Relaxed structures from a DFT study of Sb on As's site in Ga3AlAs4 (P-43m)

They can include metastable forms and reference structures, such as a clean host or a free molecule. Learned potentials proposed many of the starting structures, and made any amorphous part.

A periodic cell (Al6As23Ga18Sb), relaxed in r2SCAN:
48
Lattice="-5.6712 -5.6712 5.6712 -5.6712 5.6712 5.6712 -5.6712 0 -11.3425" pbc="T T T"
As -7.108 1.42 -7.08
Ga -8.431 -2.754 -5.747
Al -5.655 0.021 -5.684
Ga -8.515 2.829 -5.662
Sb -9.926 -4.254 -4.259
As -7.056 -1.384 -4.257
As -9.924 1.411 -4.258
Ga -2.843 -0.009 -2.859
Ga -11.328 2.83 -2.85
Ga -11.408 -2.751 -2.764
Ga -5.668 -2.83 -2.835
Ga -8.504 0.001 -2.839
Ga -5.652 2.818 -2.838
As -9.921 -1.381 -1.386
As -4.251 -1.417 -1.42
As -12.735 1.419 -1.434
As -7.085 1.414 -1.421
As -9.924 4.226 -1.392
Ga -8.499 -2.829 -0.001
Al -11.341 0.021 0.025
Al -5.671 -0.005 -0.014
Ga -8.508 2.81 0.013
As -9.912 -4.252 1.403
As -12.733 -1.442 1.417
As -7.084 -1.407 1.414
As -9.922 1.415 1.441
As -4.253 1.416 1.385
As -7.087 4.24 1.412
Ga -5.671 -2.826 2.831
Ga -8.504 -0.008 2.843
Ga -2.837 0.021 2.805
Ga -5.667 2.812 2.813
Ga -14.104 -0.074 2.91
As -7.112 -4.25 4.221
As -4.251 -1.382 4.225
As -4.251 4.224 4.224
As -9.926 -1.417 4.256
As -12.731 1.421 4.278
As -7.086 1.414 4.25
Al -5.757 5.584 5.58
Ga -8.504 -2.832 5.664
Al -11.336 -0.008 5.685
Al -5.671 0.004 5.668
Ga -8.523 2.815 5.666
As -7.112 -1.387 7.085
As -9.939 1.417 7.094
As -7.113 4.225 7.085
Ga -8.521 0.02 8.509

A periodic cell (Al12As47Ga36Sb), relaxed in r2SCAN:
96
Lattice="5.6712 11.3425 5.6712 5.6712 5.6712 -11.3425 -5.6712 11.3425 -5.6712" pbc="T T T"
As 1.416 15.573 -12.734
Ga 2.831 8.509 -11.341
Al 0 11.345 -11.347
Ga 2.843 14.164 -11.332
Al 0.002 17.019 -11.343
Ga 2.836 19.852 -11.333
As 4.225 9.956 -9.925
As 1.413 12.762 -9.931
As -1.416 15.6 -9.934
As 4.259 15.597 -9.926
As 1.417 18.431 -9.925
As 4.257 21.275 -9.923
Ga 2.815 11.359 -8.502
Ga 0.01 14.184 -8.524
Ga 5.668 14.175 -8.505
Ga 2.842 17.016 -8.509
Ga 5.672 19.851 -8.508
Ga 2.833 22.685 -8.505
Ga 5.673 25.517 -8.507
Ga 5.596 8.591 -8.429
As 4.229 7.091 -7.066
As 1.409 9.929 -7.087
As 7.09 9.957 -7.056
As -1.395 12.762 -7.113
As 4.248 12.763 -7.083
As 1.421 15.599 -7.096
As 7.077 15.597 -7.087
As 4.258 18.433 -7.089
As 1.415 21.271 -7.085
As 7.085 21.271 -7.09
As 4.252 24.101 -7.089
Al -0.004 5.674 -5.671
Ga -2.836 8.503 -5.669
Ga 2.818 8.513 -5.661
Al 0 11.347 -5.669
Al 5.659 11.355 -5.653
Ga 2.833 14.183 -5.669
Ga 8.484 14.161 -5.675
Ga -2.758 14.261 -5.748
Al 0.018 17.026 -5.684
Al 5.67 17.017 -5.671
Ga 2.84 19.853 -5.675
As 1.411 7.09 -4.257
As -1.392 9.903 -4.254
As 4.246 9.928 -4.25
Sb -4.257 12.755 -4.256
As 1.417 12.76 -4.254
As -1.385 15.628 -4.253
As 4.257 15.6 -4.256
As 9.894 15.568 -4.252
As 1.426 18.43 -4.267
As 7.085 18.433 -4.254
As 4.257 21.271 -4.261
As 7.076 12.759 -4.245
Ga 2.841 5.687 -2.856
Ga -0.005 19.832 -2.859
Ga 0.001 2.837 -2.84
Ga 0.01 8.493 -2.828
Ga 5.673 8.512 -2.839
Ga -2.758 11.268 -2.756
Ga 2.833 11.345 -2.83
Ga 0.009 14.182 -2.835
Ga 5.667 14.182 -2.832
Ga 2.837 17.014 -2.839
Ga 8.5 17.016 -2.835
Ga 5.668 19.851 -2.837
Ga 2.836 22.687 -2.842
As 1.417 4.285 -1.446
As -1.417 7.083 -1.417
As 4.258 7.093 -1.423
As 1.417 9.926 -1.412
As -1.391 12.768 -1.391
As 4.252 12.762 -1.413
As 1.419 15.604 -1.414
As 7.081 15.6 -1.414
As -1.418 18.427 -1.417
As 4.253 18.43 -1.419
As 1.419 21.238 -1.448
Al 0.001 5.673 0.001
Ga 2.837 8.504 -0.003
Al 0.012 11.344 0.012
Al 5.671 11.346 -0.002
Ga 2.835 14.18 0.002
Ga 8.505 14.18 -0.004
Al -0.001 17.015 -0.001
As 1.415 7.089 1.416
As 4.255 9.926 1.406
As 1.417 12.761 1.418
As 7.087 12.762 1.414
As 4.253 15.6 1.414
As 1.416 18.429 1.416
Ga 2.834 5.674 2.833
Ga 2.821 11.332 2.821
Ga 2.834 17.012 2.834
As 4.223 12.762 4.224
Al 5.578 11.249 5.577

A periodic cell (Al6As23Ga18Sb), relaxed in HSE06:
48
Lattice="-5.6712 -5.6712 5.6712 -5.6712 5.6712 5.6712 -5.6712 0 -11.3425" pbc="T T T"
As -7.108 1.42 -7.08
Ga -8.431 -2.754 -5.747
Al -5.655 0.021 -5.684
Ga -8.515 2.829 -5.662
Sb -9.926 -4.254 -4.259
As -7.056 -1.384 -4.257
As -9.924 1.411 -4.258
Ga -2.843 -0.009 -2.859
Ga -11.328 2.83 -2.85
Ga -11.408 -2.751 -2.764
Ga -5.668 -2.83 -2.835
Ga -8.504 0.001 -2.839
Ga -5.652 2.818 -2.838
As -9.921 -1.381 -1.386
As -4.251 -1.417 -1.42
As -12.735 1.419 -1.434
As -7.085 1.414 -1.421
As -9.924 4.226 -1.392
Ga -8.499 -2.829 -0.001
Al -11.341 0.021 0.025
Al -5.671 -0.005 -0.014
Ga -8.508 2.81 0.013
As -9.912 -4.252 1.403
As -12.733 -1.442 1.417
As -7.084 -1.407 1.414
As -9.922 1.415 1.441
As -4.253 1.416 1.385
As -7.087 4.24 1.412
Ga -5.671 -2.826 2.831
Ga -8.504 -0.008 2.843
Ga -2.837 0.021 2.805
Ga -5.667 2.812 2.813
Ga -14.104 -0.074 2.91
As -7.112 -4.25 4.221
As -4.251 -1.382 4.225
As -4.251 4.224 4.224
As -9.926 -1.417 4.256
As -12.731 1.421 4.278
As -7.086 1.414 4.25
Al -5.757 5.584 5.58
Ga -8.504 -2.832 5.664
Al -11.336 -0.008 5.685
Al -5.671 0.004 5.668
Ga -8.523 2.815 5.666
As -7.112 -1.387 7.085
As -9.939 1.417 7.094
As -7.113 4.225 7.085
Ga -8.521 0.02 8.509

A periodic cell (Al6As23Ga18Sb), relaxed in DD-RSH-CAM:
48
Lattice="-5.6712 -5.6712 5.6712 -5.6712 5.6712 5.6712 -5.6712 0 -11.3425" pbc="T T T"
As -7.103 1.415 -7.076
Ga -8.431 -2.754 -5.747
Al -5.655 0.022 -5.683
Ga -8.515 2.828 -5.663
Sb -9.929 -4.258 -4.262
As -7.051 -1.38 -4.262
As -9.927 1.407 -4.261
Ga -2.843 -0.01 -2.86
Ga -11.328 2.83 -2.851
Ga -11.408 -2.751 -2.765
Ga -5.668 -2.83 -2.836
Ga -8.504 0 -2.839
Ga -5.652 2.818 -2.838
As -9.926 -1.377 -1.381
As -4.256 -1.412 -1.415
As -12.73 1.414 -1.43
As -7.08 1.41 -1.417
As -9.929 4.23 -1.387
Ga -8.499 -2.829 -0.002
Al -11.342 0.022 0.026
Al -5.672 -0.003 -0.013
Ga -8.508 2.81 0.013
As -9.916 -4.256 1.399
As -12.729 -1.438 1.412
As -7.079 -1.403 1.409
As -9.926 1.41 1.438
As -4.257 1.412 1.381
As -7.083 4.244 1.407
Ga -5.671 -2.826 2.831
Ga -8.504 -0.009 2.843
Ga -2.837 0.019 2.804
Ga -5.667 2.813 2.813
Ga -14.104 -0.075 2.91
As -7.107 -4.255 4.224
As -4.256 -1.378 4.23
As -4.255 4.229 4.23
As -9.931 -1.412 4.261
As -12.726 1.417 4.282
As -7.082 1.41 4.253
Al -5.758 5.585 5.58
Ga -8.504 -2.832 5.663
Al -11.337 -0.007 5.686
Al -5.672 0.005 5.669
Ga -8.523 2.814 5.666
As -7.107 -1.383 7.081
As -9.943 1.413 7.09
As -7.108 4.229 7.08
Ga -8.521 0.019 8.509
